| Formula | Symmetry | System | Functional | Remark | Conduction band minimum below the vacuum level [eV] | experimental value |
|---|---|---|---|---|---|---|
| chromium tetrafluoride(310) surface | C2/c, no. 15 | outermost layer F, subsurface a half layer of F, F, a half layer of F, F, F, Cr2F, 2 F, a half layer of F, F, 2 Cr, 3 F, a half layer of F and F, from the bulk band edges | r²SCAN+U+rVV10 | - | 8.07 | - |
| orthorhombic samarium cobaltite(121) surface | - | outermost layer 4 O, subsurface O, from the bulk band edges | HSE06 | 4f levels left out | 4.53 | - |
| Ca3 P14 Si8(010) surface | P2_1/c, no. 14 | outermost layer 3 P, subsurface 3 Si, from the bulk band edges | HSE06 | - | 3.84 | - |
| Ag5 O4 Si1(010) surface | Pnnm, no. 58 | outermost layer O, subsurface 2 O, from the bulk band edges | HSE06 | - | 4.86 | - |
| Sr3MnSn2O9 | P-3m1 | (01-11) surface, ending in Sr3O3 over MnSn2O6, from the bulk band edges | r²SCAN+U | - | 2.86 | - |
| F12 Mn3 Sr1 Tl4(100) surface | Im-3m, no. 229 | outermost layer F, subsurface Tl4F2, from the bulk band edges | r²SCAN+U | - | 2.17 | - |
| Ca1 O3 Sr2(21-32) surface | P-3m1, no. 164 | outermost layer Ca1 O3 Sr2, subsurface Ca1 O3 Sr2, from the bulk band edges | r2SCAN | - | 0.21 | - |
| CuAu-ordered GaAlN2(001) surface | P-4m2, no. 115 | outermost layer a half layer of Ga, subsurface N, from the bulk band edges | HSE06 | - | 0.95 | - |
| Ni1 O8 P2 Sr1 Zn1(01-1) surface | P-1, no. 2 | outermost layer 2 O, subsurface O, from the bulk band edges | r²SCAN+U | - | 3.36 | - |
| Ca1 Ir2 P2(10-10) surface | P3_221, no. 154 | outermost layer a half layer of P, subsurface P and Ir, from the bulk band edges | HSE06 | - | 4.39 | - |
| cubic silicon nitride(100) surface | - | outermost layer a half layer of Si, subsurface Si2N4, from the bulk band edges | HSE06 | - | 2.82 | Si3N4 (amorphous): electron affinity 2.1 eV |
| Au1 Ba1 Sb1 Te3(10-1) surface | P2_1/m, no. 11 | outermost layer Ba, subsurface Te, from the bulk band edges | r²SCAN+rVV10 | - | 2.52 | - |
| SrMg2P2 | P-3m1 | (10-12) surface, ending in half a plane of Sr over Mg, from the bulk band edges | r2SCAN | - | 1.66 | - |
| elpasolite Cs2KFeF6(100) surface | - | outermost layer F, subsurface 2 Cs, from the bulk band edges | HSE06 | - | 1.96 | - |
| Ca3 O1 Si1(110) surface | Imma, no. 74 | outermost layer a half layer of CaSi, subsurface Ca, from the bulk band edges | r2SCAN | - | 2.14 | - |
| Cl2 Hg5 O4(130) surface | Ibam, no. 72 | outermost layer Cl, subsurface HgO2, from the bulk band edges | HSE06 | - | 5.64 | - |